Computed values

Calculations on C24H18BrCo2KO8 in P-1 with r²SCAN+rVV10 yield a computed band-gap energy of 2.14 eV.